Formula & Space group & Case & Theory & Remark & Net spin moment of the cell [μB] & Largest spin moment on one atom [μB] \\
\hline
Cd$_2$SnSe$_4$ & I$\bar{4}$2m & gold substituting for cadmium, 1 in 10 & LDA & - & 0.999 & 0.194 \\
InCrO$_2$ & R$\bar{3}$m & cobalt substituting for chromium, 1 in 7 & r2SCAN & doubtful: the moment doesn't fit the electron count, so bands are partly filled on this k-mesh & 21.51 & 2.956 \\
Ga$_3$PAsSb & P$\bar{4}$m2 & tin substituting for arsenic, 1 in 4 & r2SCAN+D3(BJ)-ATM & doubtful & 0.060 & 0.009 \\
SrRuO3 & I4/mcm & Hf substituting for Ru, 1 in 8 & HSEsol & - & 14 & 1.380 \\